First-principles data

rock-salt lead selenide(1 1 0) surface (t_film = 8.7 Å) was studied in GLLB-SC, where its computed minimum direct energy gap equals 2.173 eV. In the lab, bulk PbSe (rocksalt, Fm-3m) shows a smallest direct gap of 0.29 eV (300 K, direct).